DFT results

* Mo3NbS6Se2 [Pm, monoclinic], antimony at the selenium position (Sb_Se) (next to 1 Mo and 2 Nb), on 1 of 4 sublattice sites: r²SCAN+D3(BJ) DOS near E_F (about ±0.4 eV) 0.229 states/eV per atom
* Hf2Sb [I4/mmm, tetragonal], (001) surface plane, slab thickness = 18.9 Å: HLE17 calculated band gap 0.0 eV
* Ca2RhN2 [I4/mmm], (001) surface, 12.2 Å film: HSE06 workfunction 2.5 eV
* InRuSc [P-62m, hexagonal], (10-10) surface plane, slab thickness = 17.5 Å: LDA DOS near E_F (about ±0.2 eV) 0.687 states/eV per atom
* ordered Ba0.5Ca0.5AgZn [P-3m1, trigonal], (11-20) surface plane, slab thickness = 4.7 Å: r²SCAN+SOC E_surf 0.8 J m-2
* filled skutterudite SnCo4Sb12, zinc at the cobalt position (Zn_Co), on 1 of 8 sublattice sites: r2SCAN DOS near E_F (about ±0.4 eV) 0.377 states/eV per atom
* ordered Mg0.5Hg0.5Se [Pna2_1, orthorhombic], (100) surface plane, slab thickness = 14.8 Å: r2SCAN electron affinity (EA) 4.4 eV
* InAg2Y3 [P4/mmm, tetragonal], (101) surface plane, slab thickness = 3.4 Å: r2SCAN DOS near E_F (about ±0.2 eV) 1.113 states/eV per atom
* Ti2NbPd8 [C2/m], (100) surface, 13.2 Å film: LDA DOS near E_F (about ±0.2 eV) 0.709 states/eV per atom
* In5Ba3 [P6_3/mmc, hexagonal]: r2SCAN unit-cell edge length a 6.387 angstrom, unit cell dimension c 15.45 angstrom
* ZrSn3SSe7 [P1], Te substituting for Se (site 1 of 7), 1 in 14: HISS calculated energy gap between occupied and unoccupied states 0.063 eV
* RuV7 [I4/mmm, tetragonal], (100) surface plane, slab thickness = 4.2 Å: r²SCAN+SOC DOS near E_F (about ±0.2 eV) 1.663 states/eV per atom
* SrAg2GeS4 [I222]: MS2 calculated band gap 0.7 eV; vs experimental value: SrAg2GeS4 (tetragonal): band gap 1.73 eV
* SnIn2CaO6 [R3, rhombohedral], neutral indium vacancy defect (v_In) (site 1 of 2), 30 atoms per supercell: HSE06 (remark: doubtful: the cell, or its vacuum, may be too small for this result) calculated largest E_g near the Fermi energy 1.485 eV, calculated energy gap between occupied and unoccupied states 1.485 eV, highest spin moment of any atom 0.847 μB
* C14 Mn2Hf, vanadium at the hafnium position, on 1 of 12 sublattice sites: r²SCAN+rVV10 (remark: doubtful) DOS near E_F (about ±0.4 eV) 0.815 states/eV per atom, spin polarisation near the Fermi level 28.69 %, total spin magnetic moment of the cell 25.8 μB, highest spin moment of any atom 2.276 μB
* Ga2TeS, sheet: r2SCAN IP 5.7 eV
* Zn2Sr4LaBa3 [Amm2, orthorhombic]: r2SCAN DOS near E_F (about ±0.4 eV) 1.129 states/eV per atom, E_mix (ref. Ba2Sr2Zn and La2Sr2Zn, both I4/mmm) 15.47 meV atom⁻¹
* ordered Cd0.5Zn0.5S [P-4m2, tetragonal], neutral cadmium vacancy defect (v_Cd), 32 atoms per supercell: PBEsol (remark: doubtful) calculated largest E_g near the Fermi energy 1.473 eV
* Ga3AlPN2As [Pm]: r2SCAN V/N 16 A^3/atom
* MgCdSTe [P3m1], neutral O interstitial, 36-atom cell, from the pure elements: HSE06 (remark: doubtful: it includes the strain energy of another functional's geometry) E_f -0.7 eV
* RuRhPt2Co2Al6 [I4mm]: LAK (remark: doubtful: it includes the strain energy of another functional's geometry) ΔH_f -0.8 eV atom⁻¹
* SnS2 [I41/amd], Ca substituting for Sn, 1 in 8: DD-RSH-CAM calculated largest E_g near the Fermi energy 1.627 eV; vs experimental value: undoped SnS2 (hexagonal, P-3m1): band gap 2.3 eV
* Rh3W [P6_3/mmc, hexagonal], cadmium at the rhodium position (Cd_Rh), on 1 of 18 sublattice sites: r2SCAN unit-cell edge length a 5.494 angstrom, unit cell dimension c 4.372 angstrom, ⟨d_NN⟩ (dopant site, 12-fold coordination) 2.768 angstrom, relative change in volume per atom 1.520 %
* modified-fluorite RuO2, rhodium at the ruthenium position (Rh_Ru), on 1 of 8 sublattice sites: r2SCAN energy of substitution 0.4 eV
* Ni4Pt5, (001) slab, approximately 8 Å thick, {210} in cubic notation, with gold replacing the outermost nickel: LDA calculated band gap 0.0 eV
* LaY2Fe9 [R-3m], neutral Fe vacancy (site 1 of 3), 36-atom cell, from the pure elements: PBEsol E_f 2.5 eV
* Bi2TlCl7 [P-1, triclinic], neutral chlorine vacancy defect (v_Cl) (site 2 of 7), 40 atoms per supercell: DD-r²SCANH calculated energy gap between occupied and unoccupied states 2.689 eV, total spin magnetic moment of the cell 1 μB, highest spin moment of any atom 0.390 μB
* ZrZn2F8 [C2/m, monoclinic], (001) surface plane, slab thickness = 4.3 Å: WC (remark: doubtful: it includes the strain energy of another functional's geometry) E_surf 0.3 J m-2
* GaRbSbH [P3m1, trigonal], (11-20) surface plane, slab thickness = 6.5 Å: N12 (remark: doubtful: it includes the strain energy of another functional's geometry) E_surf 0.3 J m-2
* Y4AsSe3 [Pm-3m], Lu substituting for Y (next to 2 As and 4 Se), 1 in 16: r2SCAN (remark: doubtful: it includes the strain energy of another functional's geometry) energy of substitution 0.4 eV
* BaLaNi2As2 [P-3m1], Pb substituting for As, 1 in 8: AM05 DOS near E_F (about ±0.4 eV) 0.748 states/eV per atom
* RbInP [C2/m], (010) surface, 10.4 Å film: optPBE-vdW electron affinity (EA) 2.5 eV